- scandium trialuminide (Pm-3m), unsupported (111) film with a thickness of 0.71 nm, made, d = 3 ML, current parallel to [1-21], T = 300 K: RPBE on rescaled r2SCAN geometries (remark: not checked against measurements) G_ball/W (ΔE_F = -0.2 eV) 5.04 G₀/nm, G_ball/W (ΔE_F = -0.1 eV) 2.87 G₀/nm, G_ball/W (ΔE_F = +0.1 eV) 4.44 G₀/nm, G_ball/W (ΔE_F = +0.2 eV) 4.93 G₀/nm
- B19 CdAu (Pmma): PBEsol + Boltzmann transport (remark: the same calculation in r2SCAN missed its lab check) λ_a at 295 K, electron mean free path from (ρλ)_a/ρ_ph,a 16.5 nm, b-axis electron mean free path at 295 K, ρλ/ρ_ph 13.8 nm, EMFP at 295 K, ∥ c (ρλ product / phonon-limited resistivity) 15.0 nm, current-weighted electron mean free path along the a axis at 295 K 17.1 nm, λ_e along b (current-weighted, T = 295 K) 15.1 nm, current-weighted electron mean free path along the c axis at 295 K 15.6 nm
- Al/Co-terminated CoAl(110) with adsorbed H2O: rev-vdW-DF2 minimum adsorbate–surface O–Al distance 2.11 Å, O–H bond distance in the adsorbate 0.98 Å
- gaseous InF⁺, doublet, cation of: indium monofluoride: ωB97X-D3(BJ) In–F distance 1.906 Å
- ion-pair production in the gas phase (e + CH3CF2 → CH3CF⁺ + F⁻ + e), parent molecule: 1,1-difluoroethyl radical: PBE0-D3(BJ)//ωB97X-D3(BJ) (remark: not checked against measurements) thermodynamic threshold energy at 0 K 10.34 eV
- chlorinated m-HfO2(-111) with 9.2 Cl/nm², reaction Hf* + 4 Cl* + NH3(g) → Hf vacancy + HfCl4(NH3)(g) at a top Hf atom (originally bonded to 4 O and 3 Cl), lateral cell area of 1.31 nm²: rev-vdW-DF2//r2SCAN+rVV10 (remark: not checked against measurements; includes the strain of a crowded layer; may include a rearrangement of the surface) ΔE_overall per atom removed -0.15 eV
- bcc molybdenum, defect pair of substitutional W and a monovacancy (W_Mo–V_Mo), at the energy minimum of the migration path: RPBE (remark: a rival form or path lies close; the same calculation in PBEsol missed its lab check) trace of the relaxation volume tensor -5.3 Å^3
- clean amorphous InGaZnO4 surface, surface O atom (bonded to Ga and In, and to Mg of the adsorbate; 0.1 Å below the adsorbate-free surface's top heavy atom) beside intact adsorbed MgCp2, θ = 0.86 nm⁻²: r2SCAN on r2SCAN+rVV10 geometries (remark: one small patch, and a learned potential made the glass; partly dissociated, with a bond stretched by over 18%; at best metastable, as a reacted form is lower) Bader effective charge of oxygen in the ground state -1.32 e, Bader charge of O with the core hole (hole charge included) -0.80 e
- hcp Ru(0001) / P63/mmc Al3Ir(11-20) junction, stack order bottom → top, 17:2 coincidence-lattice match, strained by at most 2.5%, twist angle 9° between consecutive crystals' close-packed rows: r2SCAN meta-GGA (remark: an idealized interface) interlayer separation at the Ru/Al3Ir interface, Ru underneath 2.18 Å, d_min(Ru–Al) across the lower Ru/upper Al3Ir interface 2.41 Å, d_min(Ru–Ir) across the lower Ru/upper Al3Ir interface 2.68 Å
- Si vacancy near the interface of SiO2 on Si(001) under 1.5% biaxial compression, Δz = 2.1 Å into Si from interface 1, site with coordination 4 (all Si): HSE06 hybrid DFT (remark: one site in one model; this method missed its lab check) a_iso (29Si, atom with the most spin, q = +1) -283.2 MHz
- SiH2Cl2* → SiH2Cl* + Cl* on the Si-terminated C54-TiSi2(111) surface: r2SCAN+rVV10//rev-vdW-DF2 (remark: the same calculation in rev-vdW-DF2 missed its lab check; only an estimate, as no saddle converged) activation energy (E_a) relative to the adsorbed reactant state 0.17 eV, apparent activation barrier, referenced to the gas-phase reactant -0.29 eV
- reaction of adsorbed NH3 with adsorbed Cl to form adsorbed NH2 and adsorbed HCl on the (110) surface of CsCl-structured RuSi terminated by both Ru and Si: optB88-vdW//rev-vdW-DF2 (remark: the same calculation in rev-vdW-DF2 missed its lab check) E_a relative to separately adsorbed reactants 1.29 eV
- amorphous 4:2:3 indium-gallium-zinc oxide, In atom (bonded to 5 O at 2.05 to 2.25 Å) (the higher in coupling of 2 such), melt-quench model no. 6, without defects: HSE06 on r2SCAN geometries (remark: such values missed their lab check, which had only other elements; a learned potential made the glass) indium-115 quadrupolar coupling C_Q 219 MHz
- gaseous MgH(OiPr), name: hydrido(isopropoxo)magnesium: B2GP-PLYP-D3(BJ)//ωB97X-D3(BJ) (remark: not checked against measurements) IE_v 9.46 eV, adiabatic ionisation energy 8.91 eV, adiabatic electron affinity (EA_a) 0.20 eV, VDE of the anion 0.80 eV
- gas-phase ligand-exchange reaction TaCl5 + AlI3 → TaCl4I + AlClI2: ωB97X-D3(BJ) molar reaction entropy Δ_rS at T = 298 K and p = 1 bar 19.3 J/(mol K), ΔZPVE from reactants to products -0.1 kJ mol⁻¹
- amorphous 3:2:1 indium-gallium-zinc oxide, In atom (bonded to 5 O; to 6 O without the defect; 3.09 Å from the defect) at interstitial H (charge +1; as a hydroxyl; nearest metals Ga at 2.4 Å, In at 2.6 Å, In at 2.9 Å, In at 2.9 Å and In at 3.1 Å): r2SCAN meta-GGA (remark: such values missed their lab check, which had only other elements; a learned potential made the glass; includes a lasting rearrangement of the glass; the sign means little, as η is near 1) indium-115 quadrupolar coupling C_Q -274 MHz, asymmetry parameter η of the electric field gradient tensor 0.92
- bare Ir(111), surface Ir atom (bonded to 9 Ir, and to C of the adsorbate; 0.1 Å above the adsorbate-free surface's top heavy atom) beside the adsorbed product of the step GaMe3 → GaMe2* + Me*, coverage 0.98 per nm²: PBEsol ΔSCF on r2SCAN+rVV10 geometries (remark: its lab check passed, but had no case like this; the product may have lower forms) Fermi-referenced Ir 4f7/2 XPS binding energy calibrated to a single measured peak 60.48 eV, iridium 4f7/2 core-electron binding energy shift (ΔCEBE) from the same level in the substrate -0.32 eV
- PSG with a 1:8 P:Si atomic ratio (modeled as Si32P4O74), one HF molecule, lowest-energy site in one cell, centered 2.61 Å from the nearest atom of the pristine glass, shortest contact H–O 1.53 Å: r2SCAN on r2SCAN+rVV10 geometries (remark: not checked against measurements; the glass is a bond-switching model) solution energy (relative to the free gas, negative if bound) -0.59 eV
- gas-phase reaction Al(vinyl)3 → AlH(vinyl)2 + C2H2: ωB97M-V//PBE0-D3(BJ) (remark: not checked against measurements) reaction enthalpy at 298 K 181.6 kJ mol⁻¹, reaction free energy at 298 K and 1 bar 139 kJ mol⁻¹, reaction free energy at 500 K and 1 bar 108 kJ mol⁻¹, reaction free energy at 700 K and 1 bar 77 kJ mol⁻¹
- gaseous Sn(O)H, name: hydridooxotin: ωB97M-V//ωB97X-D3(BJ) (remark: spin-contaminated) cation relaxation energy (E_rearranged − E_neutral geometry) -5.03 eV
- alpha-arsenic triselenide, Zn on the As site (Zn_As), 4e site, 3-fold Se coordination, ⟨d⟩ = 2.42 Å: r2SCAN+rVV10 nearest-neighbour Zn–Se distance, charge state +3 2.46 Å, Zn displacement from the ideal lattice site, charge state +3 2.34 Å, nearest-neighbour Zn–Se distance, charge state +1 2.38 Å, Zn displacement from the ideal lattice site, charge state +1 1.25 Å, nearest-neighbour Zn–Se distance, charge state -1 2.40 Å, Zn displacement from the ideal lattice site, charge state -1 0.57 Å
- 4L MoSe2 (AbA/BcB/CbC/BaB), site order: bottom to top, uppercase = anion: HSE06 on r2SCAN+rVV10 geometries (remark: not checked against measurements) V_2 − V_1 (mean electrostatic potential at each layer's atoms, layers numbered from the bottom) -38.1 mV, V_3 − V_2 (mean electrostatic potential at each layer's atoms, layers numbered from the bottom) -1.4 mV, V_4 − V_3 (mean electrostatic potential at each layer's atoms, layers numbered from the bottom) -53.0 mV
- hexagonal pentatitanium trisilicide: r2SCAN meta-GGA (remark: not checked against measurements) e-ph coupling constant 0.253, λ_tr along the a axis 0.277, transport electron-phonon coupling strength λ_tr for current along c 0.268, ω_ln (log-averaged phonon frequency) 24.2 meV
- 4H-silicon carbide, Ti on the Si site (Ti_Si), 4H polytype, charge -1, spin 1/2, on the quasi-cubic site of Si, about C1 symmetry, nucleus: Si with 4 C at 1.83 to 1.90 Å, 3.15 Å from the atom with the most spin: HSE06 hybrid DFT (remark: not fully relaxed; sensitive to the k-mesh; the isotropic part lacks core polarization) ²⁹Si isotropic hyperfine coupling constant -21.2 MHz, b(²⁹Si) (A∥ = a + 2b) -1.18 MHz